- Nb(110) with 0.8 F per nm² on its terrace, etch step *NbF3 + *F → NbF4(g) (the Nb is an adatom, and takes F from the terrace), 1.23 nm² cell: rev-vdW-DF2//r²SCAN+rVV10 (remark: not checked against measurements; a higher saddle may lie on the way) ΔE‡ 0.29 eV, reverse barrier from the adsorbed products 0.40 eV
- non-crystalline AlOF, ligand transfer F* + AlCl2(CH3) → Cl* + AlFCl(CH3), which hands Cl to a top Al atom (originally bonded to 4 F and 2 O), surface unit cell of 1.39 nm²: rev-vdW-DF2//r²SCAN+rVV10 (remark: r2SCAN+rVV10 missed its lab check on barriers; a lower path may exist; one site of one small amorphous model; the barrier may be largely the molecule's release from another site; the starting site has a lower form) activation barrier relative to the adsorbed state 1.38 eV, E_TS relative to the separated reactants -0.01 eV, reverse barrier from the adsorbed products 1.04 eV